Calculated properties

Q: What does EAM (force field) give for monoclinic Pt4CoCu5 (C2/m, No. 12)?
A: The Hill-averaged shear modulus GH is 48.49 GPa, the polycrystalline Young's modulus (Hill) is 133.4 GPa, the ν_VRH is 0.376, the longitudinal sound speed in the polycrystalline material is 3.967 km/s, the polycrystalline transverse sound velocity is 1.769 km/s and the ΘD (elastic) is 256.8 K.

Task: estimate the MACE-MPA-0 (machine-learned potential) result for monoclinic FeInO4 (P2_1/c, No. 14).
Answer: Hill-averaged shear modulus GH 49.95 GPa, polycrystalline Young's modulus (Hill) 132.2 GPa, ν_VRH 0.323, longitudinal sound speed in the polycrystalline material 5.892 km/s, polycrystalline transverse sound velocity 3.010 km/s and ΘD (elastic) 441.3 K

Q: What does MACE-MPA-0 (machine-learned potential) give for orthorhombic SrPbHf2O6 (Imm2, No. 44)?
A: The Hill-averaged shear modulus GH is 81.64 GPa, the polycrystalline Young's modulus (Hill) is 209.5 GPa, the ν_VRH is 0.283, the longitudinal sound speed in the polycrystalline material is 5.535 km/s, the polycrystalline transverse sound velocity is 3.045 km/s and the ΘD (elastic) is 418.2 K.

Q: What does PET-OMat-S (machine-learned potential) give for TiTaNiAl5 (P2)?
A: The Hill-averaged shear modulus GH is 67.87 GPa, the polycrystalline Young's modulus (Hill) is 172.3 GPa, the ν_VRH is 0.270, the longitudinal sound speed in the polycrystalline material is 6.121 km/s, the polycrystalline transverse sound velocity is 3.438 km/s and the ΘD (elastic) is 459.1 K.

Task: estimate the DFT-PBEsol result for Li3MoO3H3 (R3).
Answer: Hill-averaged shear modulus GH 24.08 GPa, polycrystalline Young's modulus (Hill) 62.02 GPa, elastic constant C11 105.8 GPa, elastic constant C12 38.90 GPa and elastic constant C13 23.41 GPa

Task: estimate the PET-OMat-S (machine-learned potential) result for rhombohedral PdCu2Sn4 (R-3m, No. 166).
Answer: Hill-averaged shear modulus GH 22.72 GPa, polycrystalline Young's modulus (Hill) 62.19 GPa, elastic constant C11 104.5 GPa, elastic constant C12 75.13 GPa, elastic constant C13 56.82 GPa and elastic constant C33 124.2 GPa

Q: What does SevenNet-0 (machine-learned potential) give for orthorhombic Mo3Pt5 (Pbam, No. 55)?
A: The Hill-averaged shear modulus GH is 59.36 GPa, the polycrystalline Young's modulus (Hill) is 165.0 GPa, the total energy with respect to the P4/mmm structure is 53.69 meV/atom, the ν_VRH is 0.390, the longitudinal sound speed in the polycrystalline material is 4.420 km/s and the polycrystalline transverse sound velocity is 1.878 km/s.

Task: estimate the PET-OMat-S (machine-learned potential) result for orthorhombic MoPd7Pt (Imm2, No. 44).
Answer: Hill-averaged shear modulus GH 73.22 GPa, polycrystalline Young's modulus (Hill) 194.5 GPa, ν_VRH 0.328, longitudinal sound speed in the polycrystalline material 4.774 km/s, polycrystalline transverse sound velocity 2.414 km/s and ΘD (elastic) 325.2 K

Task: estimate the PET-OMat-S (machine-learned potential) result for rhombohedral ordered Ga0.2Sc0.8N (R-3m, No. 166).
Answer: Hill-averaged shear modulus GH 108.0 GPa, polycrystalline Young's modulus (Hill) 274.1 GPa, elastic constant C11 388.5 GPa, elastic constant C12 121.4 GPa, elastic constant C13 89.71 GPa and elastic constant C33 400.7 GPa

Task: estimate the PET-OMAD-S (machine-learned potential) result for Nb3Mo3GaGe (R3) (on the lattice of Nb3Mo3SnGe).
Answer: Hill-averaged shear modulus GH 76.51 GPa, polycrystalline Young's modulus (Hill) 197.9 GPa, elastic constant C11 258.8 GPa, elastic constant C12 107.1 GPa, elastic constant C13 113.6 GPa and elastic constant C33 249.9 GPa

Q: What does DFT-PBEsol give for LiYO2 (P4/nmm)?
A: The Hill-averaged shear modulus GH is 27.55 GPa, the polycrystalline Young's modulus (Hill) is 76.79 GPa, the elastic constant C11 is 233.2 GPa, the elastic constant C12 is 60.16 GPa and the elastic constant C13 is 64.15 GPa.

Q: What does PET-OMat-S (machine-learned potential) give for rhombohedral Mg2GaN (R-3m, No. 166)?
A: The Hill-averaged shear modulus GH is 34.90 GPa, the polycrystalline Young's modulus (Hill) is 88.10 GPa, the elastic constant C11 is 160.3 GPa, the elastic constant C12 is 42.61 GPa, the elastic constant C13 is 17.43 GPa and the elastic constant C33 is 101.2 GPa.

Task: estimate the DFT-PBEsol result for orthorhombic Ba4Au2BiP (Pmmm, No. 47).
Answer: Hill-averaged shear modulus GH 21.28 GPa, polycrystalline Young's modulus (Hill) 54.03 GPa, ν_VRH 0.269, longitudinal sound speed in the polycrystalline material 2.938 km/s, polycrystalline transverse sound velocity 1.651 km/s and ΘD (elastic) 173.3 K

Task: estimate the PET-OMat-S (machine-learned potential) result for orthorhombic Zr2Co2Au (Immm, No. 71).
Answer: Hill-averaged shear modulus GH 34.56 GPa, polycrystalline Young's modulus (Hill) 96.19 GPa, ν_VRH 0.392, longitudinal sound speed in the polycrystalline material 4.409 km/s, polycrystalline transverse sound velocity 1.861 km/s and ΘD (elastic) 245.8 K

Task: estimate the MACE-MPA-0 (machine-learned potential) result for monoclinic YZrFeGe2 (C2/m, No. 12).
Answer: Hill-averaged shear modulus GH 63.21 GPa, polycrystalline Young's modulus (Hill) 158.1 GPa, ν_VRH 0.251, longitudinal sound speed in the polycrystalline material 5.268 km/s, polycrystalline transverse sound velocity 3.039 km/s and ΘD (elastic) 379.8 K

Q: What does SevenNet-l3i5 (machine-learned potential) give for trigonal La2Y3LuO9 (P3m1, No. 156)?
A: The Hill-averaged shear modulus GH is 25.52 GPa, the polycrystalline Young's modulus (Hill) is 71.84 GPa, the elastic constant C11 is 210.4 GPa, the elastic constant C12 is 140.3 GPa, the elastic constant C13 is 88.64 GPa and the elastic constant C33 is 150.7 GPa.

Q: What does MACE-MPA-0 (machine-learned potential) give for hexagonal NbCrP (P-62m, No. 189)?
A: The Hill-averaged shear modulus GH is 108.7 GPa, the polycrystalline Young's modulus (Hill) is 287.1 GPa, the elastic constant C11 is 414.7 GPa, the elastic constant C12 is 174.7 GPa, the elastic constant C13 is 225.2 GPa and the elastic constant C33 is 324.3 GPa.

Task: estimate the MACE-MPA-0+D3(BJ) (machine-learned potential) result for GaAlTe3 (Cmc21).
Answer: Hill-averaged shear modulus GH 15.44 GPa, polycrystalline Young's modulus (Hill) 40.21 GPa and ν_VRH 0.302

Q: What does DFT (r2SCAN) give for monoclinic Sb2Ga2S5Se (C2, No. 5)?
A: The Hill-averaged shear modulus GH is 11.40 GPa, the polycrystalline Young's modulus (Hill) is 29.31 GPa, the ν_VRH is 0.285 and the longitudinal sound speed in the polycrystalline material is 3.087 km/s.

Task: estimate the SevenNet-0 (machine-learned potential) result for tetragonal Ag5Mn2Sb (I4mm, No. 107) (remark: doubtful: it relaxed to a cell whose proportions differ from the given one's by over 8%).
Answer: Hill-averaged shear modulus GH 10.02 GPa, polycrystalline Young's modulus (Hill) 28.76 GPa and ν_VRH 0.435

Task: estimate the DFT (r2SCAN) result for tetragonal CsAgC2 (P4_2/mmc, No. 131).
Answer: Hill-averaged shear modulus GH 10.52 GPa, polycrystalline Young's modulus (Hill) 27.55 GPa, elastic constant C11 131.5 GPa, elastic constant C12 4.76 GPa and elastic constant C13 7.46 GPa

Task: estimate the PET-OMat-S (machine-learned potential) result for monoclinic Fe2Pd2Ni3 (C2/m, No. 12).
Answer: Hill-averaged shear modulus GH 90.50 GPa, polycrystalline Young's modulus (Hill) 224.8 GPa, ν_VRH 0.242, longitudinal sound speed in the polycrystalline material 5.183 km/s, polycrystalline transverse sound velocity 3.025 km/s and ΘD (elastic) 436.2 K

Q: What does MACE-MPA-0 (machine-learned potential) give for tetragonal SrPtGa6 (P4/mmm, No. 123)?
A: The Hill-averaged shear modulus GH is 28.56 GPa, the polycrystalline Young's modulus (Hill) is 74.39 GPa, the elastic constant C11 is 99.88 GPa, the elastic constant C12 is 34.95 GPa, the elastic constant C13 is 47.99 GPa and the elastic constant C33 is 104.8 GPa.

Q: What does rVV10 give for triclinic PSnF7 (P-1, No. 2)?
A: The Hill-averaged shear modulus GH is 13.99 GPa, the polycrystalline Young's modulus (Hill) is 36.04 GPa and the ν_VRH is 0.288.

Q: What does SG4 give for Ag2In2S3Te (C2)?
A: The Hill-averaged shear modulus GH is 14.09 GPa, the polycrystalline Young's modulus (Hill) is 38.93 GPa, the ν_VRH is 0.382, the longitudinal sound speed in the polycrystalline material is 3.696 km/s and the polycrystalline transverse sound velocity is 1.617 km/s.

Task: estimate the MACE-MPA-0 (machine-learned potential) result for hexagonal ordered W0.5Mo0.5Co3 (P-6m2, No. 187).
Answer: Hill-averaged shear modulus GH 135.3 GPa, polycrystalline Young's modulus (Hill) 346.0 GPa, elastic constant C11 458.9 GPa, elastic constant C12 153.7 GPa, elastic constant C13 155.8 GPa and elastic constant C33 497.1 GPa

Q: What does PET-MAD-S 1.6 (machine-learned potential) give for monoclinic Li2CdSiS3Te (Cm, No. 8)?
A: The Hill-averaged shear modulus GH is 18.56 GPa, the polycrystalline Young's modulus (Hill) is 48.24 GPa, the ν_VRH is 0.299, the longitudinal sound speed in the polycrystalline material is 4.325 km/s, the polycrystalline transverse sound velocity is 2.315 km/s and the ΘD (elastic) is 272.0 K.

Q: What does PET-OMat-S (machine-learned potential) give for MnRu5Si4 (P4/mmm) (remark: not the ground state)?
A: The Hill-averaged shear modulus GH is 109.8 GPa, the polycrystalline Young's modulus (Hill) is 283.1 GPa, the elastic constant C11 is 433.6 GPa, the elastic constant C12 is 128.2 GPa, the elastic constant C13 is 122.0 GPa and the elastic constant C33 is 404.4 GPa.

Task: estimate the PET-MAD-S 1.6 (machine-learned potential) result for Hg4SSe2Te (R3m).
Answer: Hill-averaged shear modulus GH 12.98 GPa, polycrystalline Young's modulus (Hill) 35.50 GPa, elastic constant C11 66.68 GPa, elastic constant C12 35.01 GPa, elastic constant C13 30.43 GPa and elastic constant C33 75.69 GPa

Q: What does PET-MAD-S 1.6 (machine-learned potential) give for hexagonal Nb6CuP2 (P-62m, No. 189)?
A: The Hill-averaged shear modulus GH is 83.89 GPa, the polycrystalline Young's modulus (Hill) is 219.4 GPa, the elastic constant C11 is 297.9 GPa, the elastic constant C12 is 156.6 GPa, the elastic constant C13 is 127.5 GPa and the elastic constant C33 is 293.0 GPa.

Q: What does MACE-MPA-0 (machine-learned potential) give for monoclinic CaGe4O9 (C2, No. 5)?
A: The Hill-averaged shear modulus GH is 49.00 GPa, the polycrystalline Young's modulus (Hill) is 128.3 GPa, the ν_VRH is 0.309, the longitudinal sound speed in the polycrystalline material is 6.292 km/s, the polycrystalline transverse sound velocity is 3.310 km/s and the ΘD (elastic) is 473.7 K.

Task: estimate the BEEF-vdW result for tetragonal CuIn3As2S2 (P-4m2, No. 115).
Answer: Hill-averaged shear modulus GH 22.59 GPa, polycrystalline Young's modulus (Hill) 58.98 GPa, elastic constant C11 90.81 GPa, elastic constant C12 24.49 GPa, elastic constant C13 40.54 GPa and elastic constant C33 63.94 GPa